First-principles data

We ran rev-vdW-DF2 on r2SCAN+rVV10 geometries on the reaction Zn-O + H2S → Zn-SH + H-O of one molecule with one Zn-O bond in non-crystalline InGaZnO4 (at one 1.92 Å bond picked as typical, with the attacked Zn bonded to 4 O, and the leaving O to 1 Ga, 1 Zn and 1 In at angles of 110° and 113° to the bond) (remark: not checked against measurements; a learned potential made the glass; other bonds change too; the search is unsure in glasses with a metal) and found that its reactant complex energy with respect to the isolated molecule and the empty glass is 3.91 eV.

When the reaction P-O + CH3OH → P-OCH3 + H-O of one molecule with one P-O bond in BPSG with an atomic ratio B:P:Si = 3:2:14 (modeled as Si28B6P4O75) (at one 1.57 Å bond picked for a low product, with the attacked P bonded to 4 O, and the leaving O to 1 P and 1 Si at an angle of 151° to the bond) is calculated with rev-vdW-DF2 on r2SCAN+rVV10 geometries (remark: not checked against measurements; the glass is a bond-switching model), the reactant complex energy with respect to the isolated molecule and the empty glass is -0.52 eV.

When the reaction Ge-S + NH3 → Ge-NH2 + H-S of one molecule with one Ge-S bond in non-crystalline GeS2 (at one 2.22 Å bond picked as typical, with the attacked Ge bonded to 4 S, and the leaving S to 2 Ge at an angle of 100° to the bond) is calculated with PBE0-D3(BJ) on r2SCAN+rVV10 geometries (remark: not checked against measurements; a learned potential made the glass; other bonds change too), the reactant complex energy with respect to the isolated molecule and the empty glass is -0.14 eV.

When the reaction Si-Si + HBr → Si-Br + H-Si of one molecule with one Si-Si bond in a-Si:H with 10 at.% H (H12Si108 model) (at one 2.43 Å bond picked for a low transition state, with the attacked Si bonded to 4 Si, and the leaving Si to 4 Si at angles of 94°, 104° and 126° to the bond) is calculated with PBE0-D3(BJ) on r2SCAN+rVV10 geometries (remark: not checked against measurements; a learned potential made the glass; some cells of the glass have a lower form), the reactant complex energy with respect to the isolated molecule and the empty glass is -0.53 eV.